| compound | symmetry | system | method | remark | result |
|---|---|---|---|---|---|
| BaCu2As2 | P4/nmm | applied [001]–[100] shear of +3.6% | HSE06 hybrid DFT | - | electronic DOS in a window of about ±0.2 eV centered on the Fermi energy 0.311 states/eV per atom; total energy per atom referenced to zero strain 4.763 meV atom⁻¹; σ_shear 2.108 GPa |
| MoRh6Ga | P4/mmm | - | DFT-LDA | - | V/N 13.4 A^3/atom |
| FrMgI3 | P63/mmc | - | DFT (PBEsol) | - | formation energy from the elements -1.45 eV atom⁻¹ |
| Mo3Co | Pm-3n | - | DFT (PBEsol) | - | V/N 14.1 A^3/atom |
| Zr3NiO | Cmcm | -0.75% biaxial strain in the (010) plane | r2SCAN meta-GGA | - | V/N 15.9 A^3/atom |
| Na2MoF5 | P4/mmm | - | DFT-LDA | not the ground state | V/N 15.3 A^3/atom |
| Cs6Au4BrCl | I4/mmm | - | r2SCAN+SOC | - | formation energy from the elements -0.92 eV atom⁻¹ |
| Al4AsSb3 | P3m1 | - | AM05 | doubtful: it includes the strain energy of another functional's geometry | formation energy from the elements -0.14 eV atom⁻¹ |
| CN | Pnnm | under biaxial strain of -1.5% in the (010) plane | HISS | - | V/N 5.8 A^3/atom |
| AgCl3 | R-3m | - | DFT (PBEsol) | doubtful: two programs disagree under PBEsol | lowest Γ-point phonon frequency excluding acoustic modes (imaginary reported as negative) 39.28 cm-1 |
| TaNb3C2As2 | P3m1 | - | r2SCAN meta-GGA | - | lowest Γ-point phonon frequency excluding acoustic modes (imaginary reported as negative) 101.0 cm-1 |
| PbGe8Si3 | P3m1 | under 4 GPa | vdW-DF2 | - | lowest Γ-point phonon frequency excluding acoustic modes (imaginary reported as negative) 26.70 cm-1 |